Computed values

formula & system & functional & remark & isotropic hyperfine coupling constant of ¹⁷⁷Hf [MHz] & axial part (A∥ − A$_{iso}$)/2 of the ¹⁷⁷Hf hyperfine tensor [MHz] \\
\hline
monoclinic hafnium dioxide & S$_\text{O}$-Sn$_\text{Hf}$ associate, charge +1, spin 1/2, on the O site with 3 Hf at a mean 2.08 Å, about C1 symmetry, nucleus: Hf with 6 O at 2.03 to 2.23 Å and 1 S at 2.82 Å, 2.82 Å from the atom with the most spin & PBEsol on HSE06 geometries & this charge is never the stable one; the isotropic part lacks core polarization & 7.58 & 4.04 \\